Computed values

At the GW (G₀W₀@PBEsol) level, wurtzite ZnSe shows a calculated energy gap of 2.37 eV. In experiments on ZnSe (P63mc), the band gap is 2.8 eV (wurtzite, 300 K, direct). According to r²SCAN, Bi2FeAlO6 in P4/mmm has a near-Fermi-level density of states (DOS, window half-width ≈ 0.2 eV) of 0.120 states/eV per atom and a spin polarisation near the Fermi level of -28.10 %.